loss of one F atom from adsorbed Al(CH3)2ClF to the surface, forming Al(CH3)2Cl* and F*, on Al-terminated Al3Ta(110)
functional: optB88-vdW//rev-vdW-DF2
remark: this method puts whole depositions too far uphill
reaction energy for separately adsorbed reactants and products: 0.38 eV

SiO2 in a low-density amorphous state, reaction Si-O + HF → Si-F + H-O of one molecule with one Si-O bond, at one 1.62 Å bond picked as typical, with the attacked Si bonded to 4 O, and the leaving O to 2 Si at an angle of 125° to the bond
functional: rev-vdW-DF2 on r2SCAN+rVV10 geometries
remark: the same calculation in r2SCAN+rVV10 missed its lab check on reaction energies; the glass is a bond-switching model; the attacked bond doesn't fully break
energy of the product minus that of the free molecule plus the empty glass: 0.64 eV

loss of one F atom from adsorbed SiF2CH3 to the surface, forming SiFCH3* and F*, on Si-terminated NbSi2(10-12)
functional: r2SCAN+rVV10//rev-vdW-DF2
remark: not checked against measurements
reaction energy for separately adsorbed reactants and products: 0.25 eV

the reaction Ti(CH3)(NH)Cl3* + H* → Ti(NH)Cl3* + CH4* on N/Ti-terminated TiN(100)
functional: optB88-vdW//rev-vdW-DF2
remark: this method puts whole depositions too far uphill
reaction energy for separately adsorbed reactants and products: -1.46 eV

*CH2CCHC + *O → *CHCCHC + *OH on Rh(111)
functional: r2SCAN+rVV10//rev-vdW-DF2
remark: not checked against measurements; the slab's lower magnetic state isn't used
reaction energy for separately adsorbed reactants and products: 0.22 eV

the reaction AlH(N(CH3)2)* → AlH* + N(CH3)2* on W(110)
functional: RPBE//rev-vdW-DF2
remark: this method puts whole depositions too far uphill
reaction energy for separately adsorbed reactants and products: 0.11 eV

amorphous Ta2O5 with 4.7×10¹⁴ OH/cm², reaction O-H* + MoO2Cl2 → O-MoO2Cl* + HCl at a full inhibitor layer of bis(dimethylamino)dimethylsilane (bound by SiMe2(NMe2)2 + H* → SiC4H12N* + C2H7N; 3.1 per nm²), 1.27 nm² cell
functional: r2SCAN+rVV10
remark: not checked against measurements; one patch of a glass that a learned potential made; the slab has a lower form
reaction energy with the products still adsorbed, referenced to the separated reactants: 0.39 eV

elementary step SiI(CH3)2* + * → SiICH3* + CH3* on Cu(111)
functional: optB88-vdW//rev-vdW-DF2
remark: not checked against measurements; an adsorbate has partly split
reaction energy for separately adsorbed reactants and products: 2.96 eV

reaction Ru(CH2CHCHCH)(PhEt)* → Ru(PhEt)* + CH2CHCHCH* on Ru(10-15), PhEt: ethylbenzene
functional: RPBE//rev-vdW-DF2
remark: this method puts whole depositions too far uphill
reaction energy for separately adsorbed reactants and products: -0.03 eV

the reaction Si2H6* → 2 SiH3* on Si-terminated MnP-type RhSi(011) (axes b < a < c)
functional: optB88-vdW//rev-vdW-DF2
remark: not checked against measurements
reaction energy for separately adsorbed reactants and products: -1.44 eV

borophosphosilicate glass (Si28B6P4O75, B:P:Si = 3:2:14), reaction P-O + HF → P-F + H-O of one molecule with one P-O bond, lowest found in a search over such bonds
functional: r2SCAN on r2SCAN+rVV10 geometries
remark: the same calculation in r2SCAN+rVV10 missed its lab check on reaction energies; the glass is a bond-switching model
energy of the product minus that of the free molecule plus the empty glass: -0.61 eV

the reaction SiH3SiH2SiH2* → SiH2SiH2* + SiH3* on Ni/Si-terminated NiSi(111)
functional: rev-vdW-DF2
remark: not checked against measurements
reaction energy for separately adsorbed reactants and products: -1.15 eV

elementary step BH2OH* + * → BH2* + OH* on Mo(321)
functional: rev-vdW-DF2
remark: not checked against measurements
reaction energy for separately adsorbed reactants and products: -1.02 eV

elementary step CH3CO* + * → CH3* + CO* on Ni(111)
functional: optB88-vdW//rev-vdW-DF2
remark: not checked against measurements
reaction energy for separately adsorbed reactants and products: -0.60 eV

SiH2Br_ads → SiH2_ads + Br_ads on silicon-terminated tetragonal WSi2(112)
functional: optB88-vdW//rev-vdW-DF2
remark: not checked against measurements
reaction energy for separately adsorbed reactants and products: -0.46 eV

amorphous Si3N4 surface with 4.3 NH2 nm⁻² and 4.3 NH nm⁻², reaction BuCCH → C6H9* + H* (by C-H scission, opening one of the surface's Si-N bonds; BuCCH = 1-hexyne), 1.16 nm² cell
functional: HSE06-D3(BJ)//r2SCAN+rVV10
remark: not checked against measurements; its edge-sharing tetrahedra may be unusually reactive; one patch of a glass that a learned potential made; the slab has a lower form
reaction energy with the products still adsorbed, referenced to the separated reactants: -0.58 eV

amorphous SiC:H dielectric whose H atomic fraction is 42% (represented by Si40C44H60), reaction Si-H + HF → Si-F + H2 of one molecule with one Si-H bond, at one 1.49 Å bond picked for a low transition state, with the attacked Si bonded to H at 1.49, C at 1.86, C at 1.90 and C at 1.92 Å, and the leaving H to 1 Si
functional: r2SCAN+rVV10
remark: this method missed its lab check on reaction energies; the glass is a bond-switching model
energy of reaction (referenced to the free gas and pristine glass, with the byproduct desorbed to the gas phase, negative when favorable): -1.46 eV

MoO(OH)Cl2_ads → MoO2Cl2_ads + H_ads on silicon-terminated tetragonal MoSi2(112)
functional: rev-vdW-DF2
remark: this method puts whole depositions too far uphill
reaction energy for separately adsorbed reactants and products: -0.23 eV

dimer-reconstructed Si(100)-(2×1) surface with each dimer atom capped by one F, etch step (*Si)2GeF2 → the surface without it + GeF2(g) (GeF2 leaving; once the site has reacted with 1 F2; Ge in place of the reacting Si atom), 1.18 nm² cell
functional: HSE06-D3(BJ)//r2SCAN+rVV10
remark: not checked against measurements
surface reaction energy before product desorption: 1.83 eV

hydroxylated m-ZrO2(-111) with 4.5 × 10¹⁴ bridging OH/cm², reaction [C2H5O]* + HfCl4 → Cl* + [C2H5O]HfCl3 at a full inhibitor layer of ethanol (bound by EtOH + OH* → C2H5O* + H2O; 4.5 per nm²), less one molecule per cell,, 1.33 nm² cell
functional: optB88-vdW//r2SCAN+rVV10
remark: not checked against measurements
net reaction energy with reactants and products at infinite separation: -0.10 eV

surface reaction N2H4* → NH2NH* + H* on the (111) face of iridium at an initial methylcyclopentadienyl (MeCp) coverage of 1.2 nm⁻², 1.61 nm² cell
functional: r2SCAN+rVV10//rev-vdW-DF2
remark: not checked against measurements
reaction energy for separately adsorbed reactants and products: -0.33 eV

amorphous TiO2 with 4.1×10¹⁴ OH/cm², reaction O-H* + TiCl4 → O-TiCl3* + HCl at a full inhibitor layer of butanethiol (bound by BuSH + OH* → C4H9S* + H2O; 2.7 per nm²), less one molecule per cell,, 1.46 nm² cell
functional: rev-vdW-DF2//r2SCAN+rVV10
remark: not checked against measurements; one patch of a glass that a learned potential made
reaction energy with the products still adsorbed, referenced to the separated reactants: -0.49 eV
net reaction energy with reactants and products at infinite separation: -0.31 eV

the reaction Ta(CH3)2* + H* → Ta(CH3)* + CH4* on Si-terminated TaSi2(10-12)
functional: optB88-vdW//rev-vdW-DF2
remark: this method puts whole depositions too far uphill
reaction energy for separately adsorbed reactants and products: -0.37 eV

non-crystalline RuO2 skin on Ru(0001) carrying 3.8 OH groups per nm² (native oxide of ruthenium, modelled), reaction HfCl4 → HfCl3* + Cl*, 1.57 nm² cell
functional: RPBE//r2SCAN+rVV10
remark: not checked against measurements; a structure isn't fully relaxed; its electronic state is in doubt; one patch of a glass that a learned potential made
reaction energy with the products still adsorbed, referenced to the separated reactants: 0.19 eV